Computed values

Task: estimate the HSE06 result for La<sub>3</sub>TaS<sub>7</sub> (space group No. 63) ((001) biaxial strain, ε = +1%).
Answer: longest S bond length in the first coordination shell 2.898 Å and (001) out-of-plane strain -0.563 %

Q: What does HSE06 give for Rb<sub>2</sub>SrSn<sub>2</sub>S<sub>4</sub> (space group No. 12) ((001) biaxial strain, ε = +1%)?
A: The longest S bond length in the first coordination shell is 3.296 Å and the (001) out-of-plane strain is -0.506 %.

Task: estimate the r²SCAN result for Cu4ZnCdSi2S4Se4 (space group P1) (-0.5% uniaxial strain along [010]).
Answer: longest S bond length in the first coordination shell 2.541 Å and strain averaged over the two transverse directions 0.151 %

Task: estimate the r2SCAN+D3(BJ) result for C<sub>10</sub>H<sub>4</sub>Br<sub>2</sub>N<sub>4</sub>S<sub>4</sub> (space group No. 14) (under 1 GPa pressure).
Answer: longest S bond length in the first coordination shell 1.727 Å and (V − V<sub>0</sub>)/V<sub>0</sub> -6.564 %

Q: What does r2SCAN+D3(BJ) give for Ta<sub>5</sub>S<sub>8</sub> (space group No. 12) (under 6 GPa pressure)?
A: The longest S bond length in the first coordination shell is 2.511 Å and the (V − V<sub>0</sub>)/V<sub>0</sub> is -5.997 %.

Q: What does PBEsol give for Cd3MnS3Se (space group Amm2) (+1% biaxial strain in the (001) plane)?
A: The longest S bond length in the first coordination shell is 2.549 Å and the (001) out-of-plane strain is -1.505 %.

Q: What does r²SCAN give for CdHg<sub>3</sub>STe<sub>3</sub> (space group No. 38) ((001) biaxial strain, ε = -1%)?
A: The longest S bond length in the first coordination shell is 2.630 Å and the (001) out-of-plane strain is 1.408 %.

Q: What does r2SCAN+D3(BJ) give for C<sub>18</sub>H<sub>12</sub>N<sub>2</sub>S<sub>2</sub> (space group No. 2) (under 2 GPa pressure)?
A: The longest S bond length in the first coordination shell is 1.661 Å and the (V − V<sub>0</sub>)/V<sub>0</sub> is -10.00 %.

Task: estimate the HSE06+D3 result for Ga<sub>4</sub>Te<sub>2</sub>SeS (space group No. 6) (uniaxially strained by +1% along [010]).
Answer: longest S bond length in the first coordination shell 2.410 Å and strain averaged over the two transverse directions -0.348 %

Q: What does HSE06+D3 give for B<sub>2</sub>S<sub>2</sub>O<sub>9</sub> (space group No. 5) (under 1.5 GPa pressure)?
A: The longest S bond length in the first coordination shell is 1.501 Å and the (V − V<sub>0</sub>)/V<sub>0</sub> is -4.600 %.

Task: estimate the r2SCAN+D3(BJ) result for InGaS<sub>3</sub> (space group No. 36) ((010) biaxial strain, ε = +1.2%).
Answer: longest S bond length in the first coordination shell 2.697 Å and (010) out-of-plane strain -0.891 %

Q: What does HSE06+D3 give for C<sub>14</sub>H<sub>4</sub>S<sub>12</sub> (space group No. 4) (uniaxially strained by -0.8% along [100])?
A: The longest S bond length in the first coordination shell is 1.752 Å.

Q: What does r2SCAN+D3(BJ) give for Ti<sub>3</sub>ZrS<sub>3</sub>Se<sub>5</sub> (space group No. 8) (under 2 GPa pressure)?
A: The longest S bond length in the first coordination shell is 2.507 Å and the (V − V<sub>0</sub>)/V<sub>0</sub> is -4.809 %.

Task: estimate the HSE06 result for MgCd<sub>3</sub>S<sub>3</sub>Se (space group No. 47) ((100) biaxial strain, ε = +1.5%).
Answer: longest S bond length in the first coordination shell 2.776 Å and (100) out-of-plane strain -1.110 %

Q: What does rev-vdW-DF2 give for SnMoS4 (space group Pmma) (+0.8% biaxial strain in the (010) plane)?
A: The longest S bond length in the first coordination shell is 2.711 Å and the (010) out-of-plane strain is -0.372 %.

Q: What does r²SCAN give for Ag<sub>3</sub>PS<sub>4</sub> (space group No. 31) (uniaxially strained by -3.6% along [010])?
A: The longest S bond length in the first coordination shell is 2.064 Å and the strain averaged over the two transverse directions is 2.024 %.

Q: What does HSE06+D3 give for SO<sub>2</sub> (space group No. 41) (under 1.5 GPa pressure)?
A: The longest S bond length in the first coordination shell is 1.423 Å and the (V − V<sub>0</sub>)/V<sub>0</sub> is -13.04 %.

Task: estimate the r2SCAN+D3(BJ) result for PtTa<sub>2</sub>S<sub>4</sub>Se<sub>2</sub> (space group No. 12) (uniaxially strained by +1.2% along [010]).
Answer: longest S bond length in the first coordination shell 2.594 Å and strain averaged over the two transverse directions -0.211 %

Q: What does HSE06+D3 give for Se<sub>2</sub>S (space group No. 1) ((001) biaxial strain, ε = -2.4%)?
A: The longest S bond length in the first coordination shell is 2.189 Å and the (001) out-of-plane strain is 1.795 %.

Q: What does PBEsol give for U<sub>2</sub>CoS<sub>5</sub> (space group No. 15) ((001) biaxial strain, ε = +1.5%)?
A: The longest S bond length in the first coordination shell is 2.732 Å and the (001) out-of-plane strain is -1.117 %.

Q: What does r2SCAN+D3(BJ) give for SbAs<sub>5</sub>S<sub>3</sub>Se<sub>6</sub> (space group No. 8) (uniaxially strained by +3% along [100])?
A: The longest S bond length in the first coordination shell is 3.117 Å and the strain averaged over the two transverse directions is -0.164 %.

Task: estimate the HSE06 result for Ag4In4Se5S3 (space group P1).
Answer: longest S bond length in the first coordination shell 2.602 Å

Q: What does r2SCAN+D3(BJ) give for TaNb<sub>3</sub>S<sub>8</sub> (space group No. 44) (under 1.5 GPa pressure)?
A: The longest S bond length in the first coordination shell is 2.483 Å and the (V − V<sub>0</sub>)/V<sub>0</sub> is -3.179 %.

Q: What does r²SCAN give for Zn<sub>2</sub>SSe (space group No. 8) (uniaxially strained by +0.5% along [100])?
A: The longest S bond length in the first coordination shell is 2.365 Å and the strain averaged over the two transverse directions is -0.148 %.